Calculated properties

clean monoclinic HfO2(-111) substrate after Cr(CO)6 adsorption, molecular adsorption, coverage 0.76 nm⁻² by r²SCAN+rVV10 => shortest bond from adsorbate O to surface Hf 2.18 Å, shortest bond from adsorbate C to surface O 1.33 Å, largest change in Cr-C bond length on adsorption 0.160 Å, largest change in C-O bond length on adsorption 0.129 Å